According to r²SCAN, TmNi₃Ga₂ (P6/mmm) has a colour parameter L* of 82, a CIELAB a* of -1, a color parameter b* of 14 and a CIELAB chroma C* of 14.
At the r²SCAN level, SrRhPtGe$_{2}$ (#129) shows a colour parameter L* of 83, a CIELAB a* of -1, a color parameter b* of 14 and a CIELAB chroma C* of 14.
At the r²SCAN level, LaRhIrAl5 (Imm2) shows a colour parameter L* of 77, a CIELAB a* of 0.00, a color parameter b* of 2 and a CIELAB chroma C* of 2.
At the r²SCAN level, Fe$_{2}$MnSn (#107) shows a colour parameter L* of 78, a CIELAB a* of 0.00, a color parameter b* of 1 and a CIELAB chroma C* of 1.
At the r²SCAN level, PuSi2 (I41/amd) shows a colour parameter L* of 79, a CIELAB a* of -1, a color parameter b* of 2 and a CIELAB chroma C* of 2.
According to r²SCAN, CaRh$_{2}$GaP (#107) has a colour parameter L* of 74, a CIELAB a* of 6, a color parameter b* of 6 and a CIELAB chroma C* of 8.
According to r²SCAN, La3Ir2 (P-3m1) has a colour parameter L* of 73, a CIELAB a* of -2, a color parameter b* of -4 and a CIELAB chroma C* of 5.
At the r²SCAN level, Ba$_{2}$LaZn$_{6}$ (#191) shows a colour parameter L* of 82, a CIELAB a* of 1, a color parameter b* of 17 and a CIELAB chroma C* of 17.
At the r²SCAN level, Sc$_{2}$Mg$_{8}$Ag (#123) shows a colour parameter L* of 81, a CIELAB a* of 0.00, a color parameter b* of -2 and a CIELAB chroma C* of 2.
According to r²SCAN, Rh$_{3}$In$_{2}$S$_{2}$ (#166) has a colour parameter L* of 73, a CIELAB a* of 3, a color parameter b* of 5 and a CIELAB chroma C* of 6.
At the r²SCAN level, Hf$_{2}$NiIr (#11) shows a colour parameter L* of 79, a CIELAB a* of -1, a color parameter b* of 7 and a CIELAB chroma C* of 7.
At the r²SCAN level, TiPd$_{6}$Al (#123) shows a colour parameter L* of 86, a CIELAB a* of -3, a color parameter b* of 4 and a CIELAB chroma C* of 5.
At the r²SCAN level, ZrIn$_{2}$ (#62) shows a colour parameter L* of 76, a CIELAB a* of 1, a color parameter b* of -1 and a CIELAB chroma C* of 2.
According to r²SCAN, Lu2Nb2O7 (Fd-3m) has a colour parameter L* of 47, a CIELAB a* of 6, a color parameter b* of 4 and a CIELAB chroma C* of 8.
According to r²SCAN, LuAu$_{2}$In (#225) has a colour parameter L* of 91, a CIELAB a* of -3, a color parameter b* of 15 and a CIELAB chroma C* of 15.
According to r²SCAN, ZrPtCuSi$_{2}$ (#119) has a colour parameter L* of 77, a CIELAB a* of -2, a color parameter b* of 1 and a CIELAB chroma C* of 2.
At the r²SCAN level, RbZn$_{3}$F$_{9}$ (#191) shows a colour parameter L* of 63, a CIELAB a* of -14, a color parameter b* of 6 and a CIELAB chroma C* of 16.
At the r²SCAN level, Fe$_{6}$AlGe (#123) shows a colour parameter L* of 78, a CIELAB a* of 2, a color parameter b* of 2 and a CIELAB chroma C* of 3.
According to r²SCAN, TmRuGa$_{3}$ (#221) has a colour parameter L* of 78, a CIELAB a* of -1, a color parameter b* of 4 and a CIELAB chroma C* of 4.
At the r²SCAN level, Ce$_{2}$ONSe (#156) shows a colour parameter L* of 64, a CIELAB a* of -5, a color parameter b* of 2 and a CIELAB chroma C* of 5.
According to r²SCAN, Cu$_{4}$Zn$_{5}$Al (#12) has a colour parameter L* of 88, a CIELAB a* of 1, a color parameter b* of 8 and a CIELAB chroma C* of 8.
According to r²SCAN, HfNb$_{2}$AlC$_{2}$ (#194) has a colour parameter L* of 74, a CIELAB a* of 3, a color parameter b* of 2 and a CIELAB chroma C* of 4.
At the r²SCAN level, Y$_{2}$RhZn$_{3}$ (#8) shows a colour parameter L* of 81, a CIELAB a* of 2, a color parameter b* of 5 and a CIELAB chroma C* of 5.
At the r²SCAN level, Ir$_{8}$PdZnB$_{6}$ (#47) shows a colour parameter L* of 73, a CIELAB a* of 2, a color parameter b* of -1 and a CIELAB chroma C* of 2.